Simulation summary

compound  space group  case  method  remark  result  expt.
Ca1 O8 S2 Sr1  R-3  -  SevenNet-0 (machine-learned potential)  -  formation energy from the elements -2.22 eV/atom  -
F6 Fr2 Ga1 Na1  Fm-3m  -  LDA+SOC  -  theoretical energy band gap 5.02 eV  -
K4Na2AsSb  P-6m2  -  DFT-PBEsol  -  lowest zone-center optical phonon frequency (negative if imaginary) 47.15 1/cm  -
Cd2 Mg5 Te7  R3m  -  DFT (r2SCAN)  -  atomic volume 34.2 Å³/atom  -
Cu2CdSnSeTe3  Cm  +1.5% uniaxial strain along [010]  HISS  -  theoretical direct gap E_g,dir 1.059 eV; elastic strain energy 1.246 meV per atom; uniaxial tensile stress (negative in compression) 0.931 GPa  -
Ni1 Se2  P-3m1  -  HSE06+D3(BJ)  without LO-TO splitting  highest phonon wavenumber at q = 0 (without LO–TO splitting) 301 1/cm  -
Mg6GeO8  Fm-3m  at 6 GPa  Hartree-Fock  -  theoretical energy band gap 15.43 eV  -
Ca1 K2 S4 Sn1  P2/m  -  r²SCAN+D3(BJ)-ATM  -  atomic volume 24.8 Å³/atom  -
Cu2 Pt1 Ti1  Cmcm  -  DFT-PBEsol  -  theoretical energy band gap 0.00 eV  -
Pt1 Si2  Fm-3m  -  DFT-PBEsol  -  electronic DOS in a window of about ±0.2 eV centered on the Fermi energy 0.297 states/eV per atom; avg. Fermi velocity v_F 6.537 10⁵ m/s  -
F2 Li2 O6 Se1 Te1  Cm  -  HSE06+D3(BJ)  -  K_0 19 GPa  -
Be2SnSiP4  I-4  -  hybrid DFT (HSE06)  -  theoretical energy band gap 1.66 eV  -
Mg1 S3 Se2 Zn4  R3m  +3.6% uniaxial strain along [1-100]  PBEsol+D3(BJ)  -  elastic strain energy 6.683 meV per atom; uniaxial tensile stress (negative in compression) 2.697 GPa  -
Ge4 Pb1 S2 Se3  R3m  -  DFT-PBEsol  -  lowest zone-center optical phonon frequency (negative if imaginary) 25.73 1/cm  -
Cl2 Rb1  I4/mmm  -  GW (G₀W₀@r²SCAN)  -  theoretical energy band gap 6.12 eV  -
O6 Pb1 Sr1 W1  P312  -  hybrid DFT (HSE06)  -  theoretical direct gap E_g,dir 2.885 eV  -
Ag2 Al1 O4 Sc1  P-6m2  2 + 2 superlattice  DFT-PBEsol  -  CBM effective mass 0.51 m_0  -
Al3 Ge2 Mg3 Zn1  P-62m  -  revTPSS  -  atomic volume 17.5 Å³/atom  -
C1 Ca1 Sn1 Y2  P4/mmm  -  hybrid DFT (HSE06)  doubtful: it includes the strain energy of another functional's geometry  formation energy from the elements -0.67 eV/atom  -
Al1 Au1 Te4 Zn2  I-42m  -  DFT-PBEsol  -  lowest zone-center optical phonon frequency (negative if imaginary) 34.94 1/cm  -
Au1 Cl1 Rb2  P4/mmm  -  hybrid DFT (HSE06)  -  atomic volume 34.1 Å³/atom  -
Cd1 S3 Zn2  Cc  -  DFT (r2SCAN)  -  lowest zone-center optical phonon frequency (negative if imaginary) 54.77 1/cm; average electronic part of the relative permittivity 5.482; n_avg (long-wavelength limit, mean over directions) 2.341  -
Ga1 Lu1 O3  R32  -  TASK  -  CBM effective mass 0.38 m_0  -
ordered PbS0.25Te0.75  C2/m  -  hybrid DFT (HSE06)  -  theoretical direct gap E_g,dir 1.139 eV  -
phi-AgIn2  I4/mcm  -4.5% biaxial strain in the (110) plane  HISS  -  theoretical energy band gap 0.00 eV  unstrained AgIn2 (C16, I4/mcm): band gap = 0 eV (a metal, no gap)
W3MoC4  Amm2  -  hybrid DFT (HSE06)  -  formation energy from the elements -0.21 eV/atom  -
V3Cr  Fm-3m  on the lattice of V3Mo  r²SCAN-L  doubtful: the cells may be in different spin or electronic states, so their differences needn't come from the stated change  electronic DOS in a window of about ±0.2 eV centered on the Fermi energy 1.540 states/eV per atom; avg. Fermi velocity v_F 3.402 10⁵ m/s  -
Ag1 Ga1 Zr2  P4/mmm  -  DFT (LDA)  -  atomic volume 18.0 Å³/atom  -
Bi1 Cu3 Te4  I4/mmm  -  hybrid DFT (HSE06)  -  atomic volume 24.4 Å³/atom  -
Cd1 Hg1 Se4 Zn2  P3m1  at 4 GPa  Stillinger-Weber (force field)  without LO-TO splitting  highest phonon wavenumber at q = 0 (without LO–TO splitting) 340 1/cm  -
PbRuTeO6  P312  +1% biaxial strain in the (0001) plane  hybrid DFT (HSE06)  -  unit-cell parameter a 5.286 Å; lattice parameter c 5.360 Å; ρ_calc 6.809 g/cm³; average distance from each atom to its closest neighbor 2.017 Å; minimum first-shell coordination distance d_min of Te 1.940 Å; longest center-to-vertex distance in the Te coordination polyhedron 1.940 Å  -
Cd4SSe2Te  P-4m2  at 4 GPa  B1WC  -  theoretical energy band gap 1.41 eV  -